DFT results

ordered InP0.25Sb0.75 [Cm, no. 8] was studied in PET-OMAD-S (machine-learned potential), where its lowest optical phonon at the zone centre (negative if imaginary) equals 29.12 cm⁻¹.
hcp Fe [P63/mmc, no. 194] was studied in BLYP (remark: doubtful), where its lowest optical phonon at the zone centre (negative if imaginary) equals 197.2 cm⁻¹.
Within DFT (LDA), cubic antiperovskite Ca3GeO [Pm-3m] (remark: doubtful) is found to have a lowest optical phonon at the zone centre (negative if imaginary) of 108.7 cm⁻¹.
C7 Ge1 Sn2 [Imm2, no. 44] was studied in PET-OMat-S (machine-learned potential), where its lowest optical phonon at the zone centre (negative if imaginary) equals -112.7 cm⁻¹.
Within MACE-MPA-0 (machine-learned potential), Nb3 O8 Ti1 [P-43m, no. 215] is found to have a lowest optical phonon at the zone centre (negative if imaginary) of 87.03 cm⁻¹.
Within DFT-PBE, Ni1 Ru1 [P4/mmm, no. 123] is found to have a lowest optical phonon at the zone centre (negative if imaginary) of 173.7 cm⁻¹.
Within rev-vdW-DF2, tetragonal WSi2 (-1% uniaxial strain along [100]) is found to have a lowest optical phonon at the zone centre (negative if imaginary) of 255.3 cm⁻¹.
rutile MnF2 [P42/mnm] (+1.2% biaxial strain in the (001) plane) was studied in PW91 (remark: not the ground state), where its lowest optical phonon at the zone centre (negative if imaginary) equals -73.94 cm⁻¹.
Cd1 Li2 S4 Sn1 [I-42m, no. 121] was studied in PBEsol+D3, where its lowest optical phonon at the zone centre (negative if imaginary) equals 69.23 cm⁻¹.
C2 Si1 Ta1 [R3m, no. 160] was studied in MACE-MPA-0 (machine-learned potential), where its lowest optical phonon at the zone centre (negative if imaginary) equals 131.9 cm⁻¹.
ordered Al0.75In0.25 [I4/mmm, no. 139] was studied in PET-OMat-S (machine-learned potential), where its lowest optical phonon at the zone centre (negative if imaginary) equals 121.6 cm⁻¹.
PdPtNi2 [Pmm2] was studied in SevenNet-0 (machine-learned potential), where its lowest optical phonon at the zone centre (negative if imaginary) equals 79.50 cm⁻¹.
Within GFN1-xTB (tight binding), As2 In3 P1 [Pmm2, no. 25] (+1% biaxial strain in the (001) plane) is found to have a lowest optical phonon at the zone centre (negative if imaginary) of 18.39 cm⁻¹.
Within MACE-MPA-0 (machine-learned potential), Al5P3As2 [R3m] (+1% uniaxial strain along [0001]) is found to have a lowest optical phonon at the zone centre (negative if imaginary) of 63.32 cm⁻¹.
Within DFT-PBE, PtPdSi [F-43m] (+3% uniaxial strain along [001], other dimensions held) (remark: doubtful: differences from other cells or methods may come from unequal k-meshes, smearings or other settings) is found to have a lowest optical phonon at the zone centre (negative if imaginary) of 144.4 cm⁻¹.
Within DFT-PBEsol, Co2 Ga1 Re1 [Fm-3m, no. 225] is found to have a lowest optical phonon at the zone centre (negative if imaginary) of 167.2 cm⁻¹.
ordered Sn0.5Ge0.5S0.5Se0.5 [R3m, no. 160] was studied in DFT-PBEsol, where its lowest optical phonon at the zone centre (negative if imaginary) equals 62.67 cm⁻¹.
Within PET-MAD-S 1.6 (machine-learned potential), trigonal Te is found to have a lowest optical phonon at the zone centre (negative if imaginary) of 83.60 cm⁻¹.
Ag1 Mo3 Pt1 W3 [Pmmm, no. 47] was studied in DFT-PBEsol, where its lowest optical phonon at the zone centre (negative if imaginary) equals 111.3 cm⁻¹.
Cu2 O4 Si1 Zn1 [P-3m1, no. 164] was studied in SevenNet-l3i5 (machine-learned potential), where its lowest optical phonon at the zone centre (negative if imaginary) equals 40.53 cm⁻¹.
Within SevenNet-0 (machine-learned potential), C1 N2 V1 Zr2 [P-3m1, no. 164] is found to have a lowest optical phonon at the zone centre (negative if imaginary) of 61.67 cm⁻¹.
Within rev-vdW-DF2, 2H-WSe2 (at 4 GPa) is found to have a lowest optical phonon at the zone centre (negative if imaginary) of 32.79 cm⁻¹.
alpha-SrSi2 was studied in PET-OMat-S (machine-learned potential), where its lowest optical phonon at the zone centre (negative if imaginary) equals 80.88 cm⁻¹.
ordered In0.75Ga0.25P [R3m, no. 160] was studied in GFN1-xTB (tight binding), where its lowest optical phonon at the zone centre (negative if imaginary) equals 39.67 cm⁻¹.
O1 Zn1 was studied in DFT-PBEsol, where its lowest optical phonon at the zone centre (negative if imaginary) equals 88.50 cm⁻¹.
ω-Zr [P6/mmm] was studied in PET-OMat-S (machine-learned potential), where its lowest optical phonon at the zone centre (negative if imaginary) equals 84.52 cm⁻¹.
Within MACE-MPA-0 (machine-learned potential), Fe1 Pd3 [Pmmn, no. 59] is found to have a lowest optical phonon at the zone centre (negative if imaginary) of 87.19 cm⁻¹.
Mo1 N2 Nb1 [P-3m1, no. 164] was studied in PET-OMat-S (machine-learned potential), where its lowest optical phonon at the zone centre (negative if imaginary) equals 162.1 cm⁻¹.
Within SevenNet-0 (machine-learned potential), Co3 Ge2 Pd1 Si2 [Pm, no. 6] is found to have a lowest optical phonon at the zone centre (negative if imaginary) of 93.49 cm⁻¹.
Cu1 S2 Zn1 [P3m1, no. 156] (+2% biaxial strain in the (0001) plane) was studied in PET-MAD-S 1.6 (machine-learned potential), where its lowest optical phonon at the zone centre (negative if imaginary) equals 69.64 cm⁻¹.
Ag1 Cr2 F8 Na1 [Immm, no. 71] was studied in PET-OMat-S (machine-learned potential), where its lowest optical phonon at the zone centre (negative if imaginary) equals 80.38 cm⁻¹.
InAlPAs [P3m1] was studied in DFT-PBE, where its lowest optical phonon at the zone centre (negative if imaginary) equals 67.44 cm⁻¹.